Calculated properties

Q: What does r²SCAN give for Ga5Cu3Rh8 in Pm-3m, no. 221?
A: The magnetic moment is 0.0 μB/atom.

Task: estimate the r2SCAN+rVV10 result for Ba2P7Te in C2/m.
Answer: magnetic moment 0.0 μB/atom

Q: What does GGA-PBE give for SnAuMgLi in F-43m, no. 216?
A: The magnetic moment is 0.0 μB/atom.

Task: estimate the r²SCAN result for BiCrO4 in I41/amd (remark: the magnetic order is undecided).
Answer: magnetic moment 0.2 μB/atom

Q: What does r²SCAN give for Hg2LaF7 in Immm, no. 71?
A: The magnetic moment is 0.0 μB/atom.

Task: estimate the r2SCAN+rVV10 result for TiGeSi in Cmcm, no. 63.
Answer: magnetic moment 0.0 μB/atom

Task: estimate the PBE+U result for α-iron(III) fluoride.
Answer: magnetic moment 0.0 μB/atom

Q: What does HSE give for thallium gallium diselenide in I4/mcm, no. 140?
A: The magnetic moment is 0.0 μB/atom.

Q: What does HSE give for AlMgB5C3 in Pm, no. 6?
A: The magnetic moment is 0.0 μB/atom.

Task: estimate the r²SCAN result for NiSc2 in Pnma, no. 62.
Answer: magnetic moment 0.0 μB/atom

Q: What does GGA-PBE give for PbF4 in P-1?
A: The magnetic moment is 0.0 μB/atom.

Q: What does r2SCAN+rVV10 give for CoMnSe2 in Pc?
A: The magnetic moment is 0.0 μB/atom.